{"compound": "zinc-blende MgO", "method": "r²SCAN", "calculated lowest direct band-gap energy E_dir [eV]": 4.348, "experimental value": "MgO (rock-salt, Fm-3m): band gap 7.8 eV (approximate)"}
{"compound": "NiAgAl₂", "space_group": "R3̄m", "method": "GGA-PBEsol", "Fermi-surface average of vF [10⁵ m/s]": 7.464, "direction-averaged Drude plasma frequency [eV]": 6.702, "intraband plasma energy for polarisation parallel to the basal plane [eV]": 6.347, "ħω_p,c [eV]": 7.360, "direction-averaged resistivity scaling figure of merit (ρ0λ) [10⁻¹⁶ Ω m²]": 9.503, "ab-plane ρ × λ [10⁻¹⁶ Ω m²]": 9.549}